Computed values

With r2SCAN, we obtain for an O atom (bonded to 3 In and 1 Ga; 3.29 Å from the defect) at an O vacancy holding two H (charge 0; as two H on metals; the missing O was bonded to 2 In and 1 Ga; nearest metals Ga at 1.9 Å, In at 2.0 Å, In at 2.5 Å, Zn at 3.1 Å and Ga at 3.4 Å) in non-crystalline InGaZnO₄ formed by cooling at 3 kelvin per picosecond (remark: not checked against measurements; a learned potential made the glass; with the core hole its sign may differ) an initial-state O 1s binding-energy shift (relative to its element's mean in the defect-free film) of 0.30 eV and an initial-state O 1s binding-energy shift (relative to the same atom without the defect) of 0.09 eV.